{"compound": "triclinic V2O2IBr3", "space_group": "P1", "method": "HSE06", "largest spin moment on one atom [μB]": 0.847}
{"compound": "fcc Ca", "space_group": "Fm-3m", "method": "PBEsol", "density of states within about 0.2 eV of the Fermi level [states/eV per atom]": 1.291, "mean Fermi velocity [10⁵ m/s]": 3.658, "shear modulus (Hill average) [GPa]": 8.06, "Young's modulus (Hill average) [GPa]": 21.04, "elastic constant C11 [GPa]": 22.79, "elastic constant C12 [GPa]": 15.59, "experiment": "shear modulus = 7.5 GPa (fcc), Young's modulus = 21 GPa (fcc), C11 = 22.8 GPa (single crystal), C12 = 16 GPa (single crystal)"}